[DFT-r2SCAN] N_O in amorphous In-Ga-Zn-O (In:Ga:Zn = 2:1:1), O site originally coordinated by two Ga (1.86, 1.88 Å), one Zn (2.10 Å) and one In (2.14 Å) (remark: a learned potential made the glass; not checked against measurements, and a related check on crystals missed; one site in one model): reaction energy Er for occupying the vacant O site from ½N2 (charge state going from 0 to -1, electron chemical potential at the CBM, negative if downhill) = -0.39 eV, reaction energy Er for occupying the vacant O site from ½N2 (charge state going from +2 to -1, electron chemical potential at the CBM, negative if downhill) = -0.13 eV
[DFT-r2SCAN] F_O in amorphous In-Zn oxide (In:Zn = 1:5), on the site of a host O formerly bound to Zn (1.96 Å), Zn (1.99 Å), Zn (2.01 Å) and Zn (2.09 Å) (remark: a learned potential made the glass; not checked against measurements; one site in one model): reaction energy Er for occupying the vacant O site from ½F2 (charge state going from 0 to +1, electron chemical potential at the CBM, negative if downhill) = -4.84 eV, reaction energy Er for occupying the vacant O site from ½F2 (charge state going from +2 to +1, electron chemical potential at the CBM, negative if downhill) = -3.92 eV
[HISS] F_O in amorphous In-Ga-Zn-O (In:Ga:Zn = 1:1:2), on the O site with neighbors Zn (1.93 Å), Zn (2.01 Å), In (2.08 Å) and Zn (2.11 Å) in the pristine host (remark: a learned potential made the glass; not checked against measurements; one site in one model): reaction energy Er for occupying the vacant O site from ½F2 (charge state going from 0 to +1, electron chemical potential at the CBM, negative if downhill) = -3.55 eV, reaction energy Er for occupying the vacant O site from ½F2 (charge state going from +2 to +1, electron chemical potential at the CBM, negative if downhill) = -5.22 eV
[DFT-HSE06] Cl on O's site in amorphous In-Ga-Zn oxide (In:Ga:Zn = 3:2:1), at an O site originally bonded to Ga at 1.88 Å, Ga at 1.89 Å, In at 2.25 Å, In at 2.29 Å (remark: a learned potential made the glass; not checked against measurements; one site in one model): reaction energy Er for occupying the vacant O site from ½Cl2 (charge state going from 0 to +1, electron chemical potential at the CBM, negative if downhill) = -0.92 eV, reaction energy Er for occupying the vacant O site from ½Cl2 (charge state going from +2 to +1, electron chemical potential at the CBM, negative if downhill) = -1.33 eV
[DD-PBE0] N_O in amorphous In-Ga oxide (In:Ga = 3:1), at an O site with original Ga–O bonds of 1.89 and 1.98 Å and In–O bonds of 2.15 and 2.45 Å (remark: a learned potential made the glass; not checked against measurements, and a related check on crystals missed; one site in one model): reaction energy Er for occupying the vacant O site from ½N2 (charge state going from 0 to -1, electron chemical potential at the CBM, negative if downhill) = -0.25 eV, reaction energy Er for occupying the vacant O site from ½N2 (charge state going from +2 to -1, electron chemical potential at the CBM, negative if downhill) = 0.76 eV
[HISS] F_O in amorphous In-Ga oxide (In:Ga = 1:1), at an O site with original Ga–O bonds of 1.98 and 2.04 Å and In–O bonds of 2.16 and 2.54 Å (remark: a learned potential made the glass; not checked against measurements; one site in one model): reaction energy Er for occupying the vacant O site from ½F2 (charge state going from 0 to +1, electron chemical potential at the CBM, negative if downhill) = -5.25 eV, reaction energy Er for occupying the vacant O site from ½F2 (charge state going from +2 to +1, electron chemical potential at the CBM, negative if downhill) = -5.83 eV
[DD-PBE0] F_O in amorphous In-Ga-Zn-O (In:Ga:Zn = 4:2:3), O site with Ga–O = 1.83 Å, Zn–O = 2.03 Å and In–O = 2.18 Å before defect formation (remark: a learned potential made the glass; not checked against measurements; one site in one model): reaction energy Er for occupying the vacant O site from ½F2 (charge state going from 0 to +1, electron chemical potential at the CBM, negative if downhill) = -4.69 eV, reaction energy Er for occupying the vacant O site from ½F2 (charge state going from +2 to +1, electron chemical potential at the CBM, negative if downhill) = -5.38 eV
[DFT-r2SCAN] N_O in amorphous In-Ga-Zn-O (In:Ga:Zn = 1:4:1), at the oxygen site whose three bonds to gallium measured 1.85, 1.91 and 2.01 Å before defect formation (remark: a learned potential made the glass; not checked against measurements, and a related check on crystals missed; one site in one model): reaction energy Er for occupying the vacant O site from ½N2 (charge state going from 0 to -1, electron chemical potential at the CBM, negative if downhill) = -0.24 eV, reaction energy Er for occupying the vacant O site from ½N2 (charge state going from +2 to -1, electron chemical potential at the CBM, negative if downhill) = 0.09 eV
[DFT-HSE06] F on O's site in amorphous InGaZnO4, at an O site originally bonded to Ga at 1.89 Å, Ga at 1.89 Å, In at 2.20 Å (remark: a learned potential made the glass; not checked against measurements; one site in one model): reaction energy Er for occupying the vacant O site from ½F2 (charge state going from 0 to +1, electron chemical potential at the CBM, negative if downhill) = -4.67 eV, reaction energy Er for occupying the vacant O site from ½F2 (charge state going from +2 to +1, electron chemical potential at the CBM, negative if downhill) = -3.86 eV
[DD-PBE0] N_O in amorphous In-Ga-Zn-O (In:Ga:Zn = 5:1:6), O site with Ga–O = 1.83 Å, Zn–O = 1.90 Å and In–O = 2.20 Å before defect formation (remark: a learned potential made the glass; not checked against measurements, and a related check on crystals missed; one site in one model): reaction energy Er for occupying the vacant O site from ½N2 (charge state going from 0 to -1, electron chemical potential at the CBM, negative if downhill) = 1.12 eV, reaction energy Er for occupying the vacant O site from ½N2 (charge state going from +2 to -1, electron chemical potential at the CBM, negative if downhill) = 1.61 eV
[DD-PBE0] Cl_O in amorphous In-Ga-Zn-O (In:Ga:Zn = 1:2:1), O site originally coordinated by two Ga (1.84, 1.93 Å), one In (2.10 Å) and one Zn (2.30 Å) (remark: a learned potential made the glass; not checked against measurements; one site in one model; includes a lasting rearrangement of the glass): reaction energy Er for occupying the vacant O site from ½Cl2 (charge state going from 0 to +1, electron chemical potential at the CBM, negative if downhill) = -0.55 eV, reaction energy Er for occupying the vacant O site from ½Cl2 (charge state going from +2 to +1, electron chemical potential at the CBM, negative if downhill) = -2.17 eV
[DFT-HSE06] F_O in amorphous In-Zn oxide (In:Zn = 5:1), fourfold O site in the pristine host, with Zn at 2.07 Å and In at 2.16, 2.19 and 2.33 Å (remark: a learned potential made the glass; not checked against measurements; one site in one model): reaction energy Er for occupying the vacant O site from ½F2 (charge state going from 0 to +1, electron chemical potential at the CBM, negative if downhill) = -5.05 eV, reaction energy Er for occupying the vacant O site from ½F2 (charge state going from +2 to +1, electron chemical potential at the CBM, negative if downhill) = -3.31 eV
[DFT-r2SCAN] Cl_O in amorphous In-Zn oxide (In:Zn = 1:1), fourfold O site in the pristine host, with Zn at 1.97 Å and In at 2.17, 2.17 and 2.22 Å (remark: a learned potential made the glass; not checked against measurements; one site in one model): reaction energy Er for occupying the vacant O site from ½Cl2 (charge state going from 0 to +1, electron chemical potential at the CBM, negative if downhill) = -2.56 eV, reaction energy Er for occupying the vacant O site from ½Cl2 (charge state going from +2 to +1, electron chemical potential at the CBM, negative if downhill) = -1.73 eV
[DD-PBE0] Cl_O in amorphous In-Ga-Zn-O (In:Ga:Zn = 4:1:1), O site coordinated by one Ga (2.00 Å), one Zn (2.07 Å) and two In (2.27, 2.30 Å) in the pristine host (remark: a learned potential made the glass; not checked against measurements; one site in one model; includes a lasting rearrangement of the glass): reaction energy Er for occupying the vacant O site from ½Cl2 (charge state going from +2 to +1, electron chemical potential at the CBM, negative if downhill) = -1.26 eV
[DFT-r2SCAN] N_O in amorphous Ga-Zn oxide (Ga:Zn = 1:2), fourfold O site in the pristine host, with Ga at 1.85 Å and Zn at 1.97, 2.02 and 2.12 Å (remark: a learned potential made the glass; not checked against measurements, and a related check on crystals missed; one site in one model): reaction energy Er for occupying the vacant O site from ½N2 (charge state going from 0 to -1, electron chemical potential at the CBM, negative if downhill) = 0.39 eV, reaction energy Er for occupying the vacant O site from ½N2 (charge state going from +2 to -1, electron chemical potential at the CBM, negative if downhill) = 0.39 eV
[HISS] N on O's site in amorphous In-Ga-Zn oxide (In:Ga:Zn = 10:1:1), at an O site originally bonded to In at 2.07 Å, In at 2.10 Å, In at 2.16 Å (remark: a learned potential made the glass; not checked against measurements, and a related check on crystals missed; one site in one model): reaction energy Er for occupying the vacant O site from ½N2 (charge state going from 0 to -1, electron chemical potential at the CBM, negative if downhill) = 1.00 eV, reaction energy Er for occupying the vacant O site from ½N2 (charge state going from +2 to -1, electron chemical potential at the CBM, negative if downhill) = 1.07 eV